Calculated properties

monoclinic Cd3HgGe2Te8 [C2] was studied in hybrid DFT (HSE06), where its mean Hg–neighbor distance (4 nearest neighbors) equals 2.845 Å and its mean Cd–neighbor distance (4 nearest neighbors) equals 2.847 Å.
monoclinic Mn6AlGa2B6 [C2/m] was studied in SevenNet-l3i5 (machine-learned potential), where its V/N equals 9.3 Å3/atom.
Within DFT (r2SCAN), the point defect S_P (site 1 of 5) in trigonal Al3B5P5As3 [P3m1] (substitution level 1/15) (remark: doubtful: the cells may differ in a second way, such as a distortion that only some of them made, so their differences needn't come from the stated change) is found to have an energy of substitution of 1.23 eV.
Within DFT (r2SCAN), Cu substituting for Ta in TaSi2 [P3212] (1 in 9) is found to have an average DOS within approximately ±0.4 eV of the Fermi level of 0.270 states/eV per atom.
Within HSEsol, V substituting for Ta in TaWMo3 [I4mm] (20% V) is found to have an average DOS within approximately ±0.4 eV of the Fermi level of 0.324 states/eV per atom.
Within GAM, monoclinic BaPd2S4 [P21/m] is found to have a calculated maximum gap around the Fermi energy of 0.937 eV and a calculated HOMO-LUMO energy gap ΔE_HL of 0.937 eV.
Within PET-OMat-S (machine-learned potential), the tetragonal Co5Pt4Ni4 (1 1 0) surface [I4/m] (13.0 Å thick) is found to have a surface energy σ of 2.28 J m⁻².
Within PET-OMat-S (machine-learned potential), the point defect Ni_Rh in tetragonal LaRhC2 [P41] (substitution level 1/8) is found to have an energy of substitution of 0.15 eV.